First-principles data

m-ZrO₂, defect pair of an Al-on-Zr substitution and a Cl-on-O substitution, charge +1, spin 1/2, on the O site with 3 Zr at a mean 2.09 Å, about C1 symmetry, nucleus: Cl with 1 Al at 2.31 Å, 2 Zr at 2.52 to 2.55 Å and 1 O at 2.63 Å, part of the defect, 2.63 Å from the atom with the most spin; HSE06 (remark: this charge is never the stable one; the isotropic part lacks core polarization; in a test radical the isotropic part was over 25% off the all-electron value); ³⁵Cl HFC tensor principal component (smallest in magnitude): 0.46 MHz; ³⁵Cl HFC tensor principal component (intermediate in magnitude): 0.55 MHz; ³⁵Cl principal hyperfine coupling constant of largest magnitude: 34.0 MHz
the product complex of the gas-phase ligand exchange HfF4 + In(CH3)3 → Hf(CH3)F3 + In(CH3)2F, singlet; ωB97X-D3(BJ); Hf-F bond length (bond that breaks during the reaction): 2.09 angstrom; Mayer bond order for the hafnium–fluorine bond that undergoes cleavage in the reaction: 0.52; In-C bond length (bond that breaks during the reaction): 4.38 angstrom; Mayer bond order for the indium–carbon bond that undergoes cleavage in the reaction: 0.00; d(Hf–C) for the bond formed by the reaction: 2.20 angstrom; hafnium-carbon bond order from Mayer analysis for the bond that the reaction forms: 1.05
gaseous SiCl3(NH2), name: aminotrichlorosilane; binary-encounter-Bethe (BEB) theory on G0W0 levels//ωB97X-D3(BJ) (remark: not checked against measurements); electron-impact ionization rate constant (Maxwellian EEDF, Te = 2 eV): 2.4e-16 m³/s; electron-impact ionization rate constant (Maxwellian EEDF, Te = 3 eV): 2.4e-15 m³/s; electron-impact ionization rate constant (Maxwellian EEDF, Te = 5 eV): 1.8e-14 m³/s; electron-impact ionization rate constant (Maxwellian EEDF, Te = 10 eV): 1e-13 m³/s
CH₃CNCH₃* → CH₃NCCH₂* + H* on Al/Cu-terminated η2-CuAl(001) (axes b < c < a); RPBE//rev-vdW-DF2; forward barrier Ea,fwd, referenced to the adsorbed reactant: 1.30 eV
HfZrO4 (Pc), Al on Hf's site next to La on Zr's site, polar orthorhombic phase, Hf and Zr in alternate (001) planes, charge -2, atom: Al with 5 O at 1.82 to 2.01 Å, part of the defect; HSE06 ΔSCF on r2SCAN geometries (remark: such values missed their lab check, which had only other elements); Al 2p binding energy minus that of aluminum substituting for hafnium in charge state -1: -0.24 eV
ordered In₀.₂₅Al₀.₇₅As (P4̄3m), Pt-on-Al substitution, ordered alloy; r2SCAN; QTAIM charge of the Pt atom with the defect in the +1 charge state: -0.31 e; QTAIM charge of the Pt atom with the defect in the -2 charge state: -0.45 e
a-InGaO (In:Ga = 2:1), O atom (neighbours Ga at 1.98 Å (which has 5 O), In at 2.14 Å (5 O), In at 2.18 Å (6 O), In at 2.27 Å (6 O)), quenched structure 8, no defects, broadening of 1 eV, energy axis shifted so the ZnO peak matches experiment; r2SCAN with half a core hole (remark: such values missed their lab check; a learned potential made the glass); oxygen K-edge XAS onset (0.25 Mb cross-section threshold): 531.75 eV; O K-edge XAS centroid (528–548 eV): 538.76 eV; oxygen K-edge absorption peak energy (1st of 4 peaks): 533.4 eV; hν at the 2nd of 4 O K-edge absorption maxima: 537.3 eV; O K-edge absorption peak energy (3rd of 4 peaks): 540.2 eV; position of the 4th of 4 absorption peaks at the O K edge: 546.8 eV
4H-SiC (P63mc), B on Si's site next to interstitial O, 4H polytype, charge 0, C1 but nearly Cs symmetry, local vibrational mode: the 2nd highest of 3; PBEsol at r2SCAN's lattice; wave number within the harmonic approximation: 1035 cm⁻¹
α-cristobalite SiO₂(101) with a single-silanol surface concentration of 4.9 × 10¹⁴ cm⁻², reaction O-Mg(C5H5)* + H2O2 → O-Mg(OOH)* + CpH (co-reactant's ligand exchange; following O-H* + MgCp2 → O-Mg(C5H5)* + CpH; the grafted Mg is bonded to one O and one OH of the surface), 1.63 nm² supercell; HSE06-D3(BJ)//r2SCAN+rVV10 (remark: not checked against measurements); reactant Ead (negative for exothermic adsorption): -0.79 eV; ΔE_rxn (separated reactants → separated products): -0.10 eV; pre-desorption reaction energy E_rxn (vs. separated reactants): -0.81 eV; volatile by-product desorption energy: 0.70 eV
TiAl₃ (I4/mmm), vacancy-mediated K diffusion, occupying the Al lattice site, associated with a missing Al atom; r2SCAN (remark: not checked against measurements); solute–vacancy binding energy (positive = attractive): 0.94 eV
amorphous multicomponent oxide with In, Ga and Zn cations in a mole ratio of 2:1:3, O atom (bonded to 4 In at 2.12 to 2.26 Å), quenched structure 7, no defects; LAK on r2SCAN geometries (remark: such values missed their lab check; a learned potential made the glass); ¹⁷O C_Q: 1.85 MHz
transition state of the gas-phase protolysis Ni(CH2CHCH2)Cp + (CH3)2NNH2 → Ni(CH3N(CH3)NH)Cp + CH3CHCH2, along the singlet reaction coordinate; ωB97X-D3(BJ); forming H–C bond length: 1.34 angstrom; Mayer bond order between the bond-forming H and C atoms: 0.60
amorphous Si₂N₂O surface bearing 1.7 NH₂ groups, 3.4 OH groups and 3.4 NH groups per square nanometer, etch step (*N)(*O)2Si(NH2) + HF(g) → (*N)(*O)SiF(NH2) + *OH (HF breaking the Si-O back bond, with a neighbouring group of the surface as the proton's relay), site: Si, initial bonds: O 1.63 Å, O 1.64 Å, N 1.71 Å, N 1.72 Å, bond broken: 1.63 Å, cell area: 1.18 nm²; rev-vdW-DF2//r2SCAN+rVV10 (remark: not checked against measurements; one patch of a glass that a learned potential made; one site of one small amorphous model; the surface is metastable, as it has a lower form); initial-state adsorption energy Ead (negative for binding): -0.94 eV; product energy relative to the separated reactants at the best site found: -0.49 eV
Si (Fd3̄m), cleavage fracture on a (111) plane decorated with As_Si substitutional defects, arsenic sheet of 7.8 atoms per nm², i.e. 1 per primitive 1×1 cell, uncharged cell, split between atomic planes separated by 2.36 Å, surface then relaxed with the arsenic on it; r2SCAN; As Bader charge: -0.69 e; minimum As-Si distance: 2.445 angstrom; As height above the topmost host atom: 1.02 angstrom; μ(As): 0.00 μB
ZrB₂ (P6/mmm), solute La atoms, chemical-potential range limited by precipitation of the pure elements or by vacancies forming spontaneously, without other compounds as competing phases; r2SCAN (remark: this method missed its lab check; may not be converged with the cell's size; this route is in doubt); activation energy for Zr-vacancy-mediated diffusion at equilibrium under Zr-rich conditions, referenced to the most stable site: 11.00 eV; activation energy for Zr-vacancy-mediated diffusion at equilibrium under B-rich conditions, referenced to the most stable site: 7.80 eV
gaseous La(NEtMe)2(OH), name: bis(ethylmethylamido)(hydroxo)lanthanum; PBE0-D3(BJ)//ωB97X-D3(BJ) (remark: not checked against measurements); vertical ionization potential: 6.76 eV; adiabatic ionization energy (AIE): 6.29 eV; vertical electron affinity EA_v: 0.31 eV; adiabatic electron affinity (EA_a): 0.42 eV; anion vertical detachment energy: 0.60 eV